First-principles data

With r2SCAN-D4/SMD//B3LYP-D4, we obtain for the TaO(OH)2-NHTaO(OH)2 + H3PO4 reaction in water (Ta–N cleavage, cluster model of an oxidized Ta nitride surface) (extra explicit waters: 3, etchant: 1 M, path: new group binds to the metal first) (remark: this method missed its lab check; another path, with a much lower barrier, may be taken instead; rough, as its top isn't a saddle; the metal has fewer neighbors than in many solids, so may react far more easily than its film; the metal may hold too few waters; ωB97M-V's barriers on metals are below measured ones; forms with a further bridge, which can be much lower, were left out) a Gibbs free energy of activation ΔG‡ at 25 °C for the greatest climb from the reactants or any previously reached minimum of 39.5 kJ/mol and a lg(k/s⁻¹) per bond from Eyring theory at 25 °C and c(etchant) = 1 mol/L of 5.9.